- CuBSeS (space group Cc, monoclinic): HSE06 hybrid DFT calculated minimum direct band gap 2.37 eV
- FeCoGa₂ (space group I4/mmm, tetragonal): r2SCAN meta-GGA mass density 8.67 g/cm³, decomposition energy (negative if stable) 104 meV/atom, cohesive energy of the solid 3.85 eV per atom, DOS at E_F 0.29 per eV per atom
- NiIr₂Zn (space group P4/mmm, tetragonal): r2SCAN meta-GGA mass density 16.38 g/cm³, cohesive energy of the solid 5.13 eV per atom, DOS at E_F 0.659 per eV per atom
- Rh₂HfSn (space group Fm3̄m, cubic): r2SCAN meta-GGA net magnetic moment μ 0.00 μ_B/atom
- AcPt₂Si (space group Cmcm, orthorhombic): r2SCAN meta-GGA mass density 12.69 g/cm³, decomposition energy (negative if stable) -43 meV/atom, cohesive energy of the solid 6.09 eV per atom, DOS at E_F 0.47 per eV per atom
- K₂Ag₃Ca₃Br₁₁ (space group Cm, monoclinic): r2SCAN+rVV10 cell volume per atom 29.1 Å^3/atom
- GaSe:Cd (N_Cd = 10^17 cm⁻³, T_growth = 750 °C, anion share = 1): HSE06 defect and phase energies in mass action log₁₀ solid solubility (cm⁻³) 16.74, supersaturation of the dopant 0.0967 eV
- Bi2Si3As2O12 (space group I213): r2SCAN meta-GGA ΔE_f -2.11 eV per atom
- GeO2 with 25% SnO2, doped with 10^15.8 cm⁻³ Ga, grown at 1000 °C with anion share 0.9 and 10^0 bar of hydrogen, annealed at 1000 °C: HSE (33% exact exchange) defect energies in mass-action equations (remark: hydrogen from H2 or its compound with the anion, whichever gives it the lower chemical potential) E_F (T = 300 K) 0.614 eV, log10 of the compensating charge density in e/cm³ 12.38, supersaturation of the dopant -1.17 eV
- KNaHgO₂ (space group P4/nmm, tetragonal): r2SCAN meta-GGA ΔE_f -1.18 eV per atom
- CsAs₄O₆F (space group P6/mmm, hexagonal): vdW-DF3-opt2 calculated electronic band gap 3.27 eV
- scheelite-type PbWO4 (space group I41/a): HSE06+D3 calculated electronic band gap 4.40 eV [measured: band gap = 3.9 eV (scheelite)]
- (101)-oriented ErPt₂Si₂ surface (space group I4/mmm, tetragonal): r2SCAN meta-GGA surface energy γ 1.39 J/m²
- Si: the Si(001) surface with 1 Cl, 1 Ge and 3 Si added, structure 952b91: PBEsol energy relative to the initial configuration -0.64 eV
- Ni₂Pd₂Bi₃Sb (space group Pmm2, orthorhombic): r2SCAN meta-GGA cell volume per atom 20.5 Å^3/atom
- (213̄1)-oriented Nd₃YTi₄O₁₄ surface (space group R3̄m, rhombohedral): r2SCAN meta-GGA surface energy γ 1.17 J/m²